Calculations on Cd₅S₄Se (R3m, no. 160) with PBEsol+D3 yield a formation energy of -0.67 eV/atom.

Calculations on Nb4TeS (Imma) with r2SCAN+rVV10+SOC yield a formation energy of -0.59 eV/atom.

Calculations on GaPS₂Se₂ (C2, no. 5) with TM yield a formation energy of -0.39 eV/atom.

Calculations on LiAgAl₂Te₄ (I4̄2m, no. 121) with DFT-HSE06 yield a formation energy of -0.66 eV/atom.